* SSe<sub>2</sub>Y<sub>2</sub> in No. 12, constrained to the Sc<sub>2</sub>SSe<sub>2</sub> lattice: TASK calculated smallest direct gap 2.167 eV